First-principles data

DFT (r2SCAN) gives V_{N}[0] in monoclinic Mg3Al2N4 (space group C2/c, no. 15) a change in net magnetic moment per vacancy of 1 μ_B.
DFT (r2SCAN) gives a neutral O vacancy in Rb3NaRu2O8 (space group P-3m1) a change in net magnetic moment per vacancy of 0.00 μ_B.